DFT-PBEsol run on TiVCN (P4/mmm, #123), +3% uniaxial deformation along [001], cell otherwise fixed (remark: doubtful) finished: ΔE vs. the undeformed cell = 16.74 meV per atom
DFT-r2SCAN run on Si3C5, sheet, +1.6% biaxial strain in its plane finished: ΔE vs. the undeformed cell = 8.118 meV per atom, average in-plane stress σ2D (+ tensile, − compressive) = 4.473 N/m
Tersoff (force field) run on ordered Ge0.3125Si0.6875 (Pm, #6), -1% biaxial strain parallel to (001) finished: ΔE vs. the undeformed cell = 2.728 meV per atom, avg. in-plane stress (+ = tension) = -2.122 GPa
DFT (LDA) run on alpha-silicon nitride (P31c, #159), +3% biaxial strain parallel to (0001) finished: ΔE vs. the undeformed cell = 27.50 meV per atom, avg. in-plane stress (+ = tension) = 13.75 GPa
DFT (LDA) run on HfSeTe (P-6m2), -1% biaxial strain in the (0001) plane finished: ΔE vs. the undeformed cell = 1.716 meV per atom, avg. in-plane stress (+ = tension) = -1.164 GPa
PET-OMAD-S (machine-learned potential) run on ordered Ta0.5Nb0.5As0.5P0.5 (Pmm2, #25), uniaxial strain ∥ [010]: -1.6% finished: ΔE vs. the undeformed cell = 2.388 meV per atom, uniaxial stress (tension positive) = -2.888 GPa
PET-OMAD-S+D3(BJ) (machine-learned potential) run on BiSbSe2Te (R3m, #160), -1.2% biaxial strain parallel to (0001) finished: ΔE vs. the undeformed cell = 1.676 meV per atom, avg. in-plane stress (+ = tension) = -0.782 GPa
GFN1-xTB (tight binding) run on ordered AlP0.4As0.6 (I-4m2, #119), uniaxial strain ∥ [100]: +1% finished: ΔE vs. the undeformed cell = 0.584 meV per atom, uniaxial stress (tension positive) = 0.861 GPa